DFT results

When BaCuScS3 (space group Cmcm) is calculated with DFT-r2SCAN, the Frohlich coupling (hole) is 1.6 and the Frohlich coupling (electron) is 1.5.
We ran DFT-r2SCAN on wurtzite cadmium telluride (space group P6_3mc) and found that its Frohlich coupling (hole) is 0.76 and its Frohlich coupling (electron) is 0.31.
When zinc-blende GaN (space group F-43m) is calculated with DFT-r2SCAN, the Frohlich coupling (hole) is 0.95 and the Frohlich coupling (electron) is 0.42.
When strontium thiocyanate (Sr(SCN)2) (space group C2/c) is calculated with DFT-r2SCAN, the Frohlich coupling (hole) is 5.6 and the Frohlich coupling (electron) is 5.4.
When paracostibite cobalt antimony sulfide is calculated with DFT-r2SCAN, the Frohlich coupling (hole) is 0.13 and the Frohlich coupling (electron) is 0.14.
We ran DFT-r2SCAN on ZnCd3Se4 (space group P-43m) and found that its Frohlich coupling (hole) is 1.0 and its Frohlich coupling (electron) is 0.38.
When 4H-silicon carbide (space group P6_3mc) is calculated with DFT-r2SCAN, the Frohlich coupling (hole) is 0.61 and the Frohlich coupling (electron) is 0.33.
We ran DFT-r2SCAN on CaO2 (space group Pna21) (remark: The zero-point shift is larger than 1.5 eV, far beyond any that we have tested, so it's doubtful) and found that its Frohlich coupling (hole) is 8.3 and its Frohlich coupling (electron) is 5.1.